Simulation summary

* Nb<sub>5</sub>Se<sub>2</sub> (I4/mmm), two-dimensional structure, 1 layer: PET-MAD-S 1.6 (machine-learned potential) (remark: doubtful: it includes the strain energy of another functional's geometry) formation energy from the elements -0.52 eV per atom